## Zn2NaRb7O6 [P-1]
r2SCAN + SOC results
valence spin splitting: 0.00 meV
valence spin splitting coefficient α: 0.00 eV Å
conduction spin splitting: 0.00 meV
conduction spin splitting coefficient α: 0.00 eV Å

## Tc3GaO12 [R3c]
r2SCAN + SOC results
valence spin splitting: 1 meV
conduction spin splitting: 2 meV

## CuCe2KS5 [I4/mcm]
r2SCAN + SOC results
valence spin splitting: 0.00 meV
valence spin splitting coefficient α: 0.00 eV Å
conduction spin splitting: 0.00 meV
conduction spin splitting coefficient α: 0.00 eV Å

## C10H10Br2Cu2N2 [P-1]
r2SCAN + SOC results
valence spin splitting: 0.00 meV
valence spin splitting coefficient α: 0.00 eV Å
conduction spin splitting: 0.00 meV
conduction spin splitting coefficient α: 0.00 eV Å

## Ba2GeSe2S2 [P21/m]
r2SCAN + SOC results
valence spin splitting: 0.00 meV
valence spin splitting coefficient α: 0.00 eV Å
conduction spin splitting: 0.00 meV
conduction spin splitting coefficient α: 0.00 eV Å

## V2HgRb2O7 [R-3m]
r2SCAN + SOC results
valence spin splitting: 0.00 meV
valence spin splitting coefficient α: 0.00 eV Å
conduction spin splitting: 0.00 meV
conduction spin splitting coefficient α: 0.00 eV Å

## GaNaRb2Sb2 [Ibam]
r2SCAN + SOC results
valence spin splitting: 0.00 meV
valence spin splitting coefficient α: 0.00 eV Å
conduction spin splitting: 0.00 meV
conduction spin splitting coefficient α: 0.00 eV Å

## ZrIn2Cl5F [I4mm]
r2SCAN + SOC results
valence spin splitting: 0.00 meV
conduction spin splitting: 0.00 meV

## K2AgH3 [Cmce]
r2SCAN + SOC results
valence spin splitting: 0.00 meV
valence spin splitting coefficient α: 0.00 eV Å
conduction spin splitting: 0.00 meV
conduction spin splitting coefficient α: 0.00 eV Å

## SrH2F4 [Fddd]
r2SCAN + SOC results
valence spin splitting: 0.00 meV
valence spin splitting coefficient α: 0.00 eV Å
conduction spin splitting: 0.00 meV
conduction spin splitting coefficient α: 0.00 eV Å

## Th2TlCs3Te6 [C2/m]
r2SCAN + SOC results
valence spin splitting: 0.00 meV
valence spin splitting coefficient α: 0.00 eV Å
conduction spin splitting: 0.00 meV
conduction spin splitting coefficient α: 0.00 eV Å

## SiC (silicon carbide) [P3m1]
r2SCAN + SOC results
valence spin splitting: 0.00 meV
conduction spin splitting: 0.00 meV

## C14H26N2O10 [P1]
r2SCAN + SOC results
valence spin splitting: 0.00 meV
conduction spin splitting: 0.00 meV

## MnCaLiH8 [I-4]
r2SCAN + SOC results
valence spin splitting: 4 meV
conduction spin splitting: 0.00 meV
conduction spin splitting coefficient α: 0.05 eV Å

## LaRbSiTe4 [P21/m]
r2SCAN + SOC results
valence spin splitting: 0.00 meV
valence spin splitting coefficient α: 0.00 eV Å
conduction spin splitting: 0.00 meV
conduction spin splitting coefficient α: 0.00 eV Å

## CaMgGe [P4/nmm]
r2SCAN + SOC results
valence spin splitting: 0.00 meV
valence spin splitting coefficient α: 0.00 eV Å
conduction spin splitting: 0.00 meV
conduction spin splitting coefficient α: 0.00 eV Å

## Ta2AcRbO7 [P4/mmm]
r2SCAN + SOC results
valence spin splitting: 0.00 meV
valence spin splitting coefficient α: 0.00 eV Å
conduction spin splitting: 0.00 meV
conduction spin splitting coefficient α: 0.00 eV Å

## Ra3TeSe2 [P-3m1]
r2SCAN + SOC results
valence spin splitting: 0.00 meV
valence spin splitting coefficient α: 0.00 eV Å
conduction spin splitting: 0.00 meV
conduction spin splitting coefficient α: 0.00 eV Å

## C22H16F6O2S2 [P-1]
r2SCAN + SOC results
valence spin splitting: 0.00 meV
valence spin splitting coefficient α: 0.00 eV Å
conduction spin splitting: 0.00 meV
conduction spin splitting coefficient α: 0.00 eV Å

## CdCs3I5 [Pnma]
r2SCAN + SOC results
valence spin splitting: 0.00 meV
valence spin splitting coefficient α: 0.00 eV Å
conduction spin splitting: 0.00 meV
conduction spin splitting coefficient α: 0.00 eV Å

## Fr2TeS2 [Cmc21]
r2SCAN + SOC results
valence spin splitting: 4 meV
valence spin splitting coefficient α: 0.06 eV Å
conduction spin splitting: 53 meV

## C4H12N6 [P21/c]
r2SCAN + SOC results
valence spin splitting: 0.00 meV
valence spin splitting coefficient α: 0.00 eV Å
conduction spin splitting: 0.00 meV
conduction spin splitting coefficient α: 0.00 eV Å

## C16H12Cl2HgN4O2 [P-1]
r2SCAN + SOC results
valence spin splitting: 0.00 meV
valence spin splitting coefficient α: 0.00 eV Å
conduction spin splitting: 0.00 meV
conduction spin splitting coefficient α: 0.00 eV Å

## MgP8N14 [Cmcm]
r2SCAN + SOC results
valence spin splitting: 0.00 meV
valence spin splitting coefficient α: 0.00 eV Å
conduction spin splitting: 0.00 meV
conduction spin splitting coefficient α: 0.00 eV Å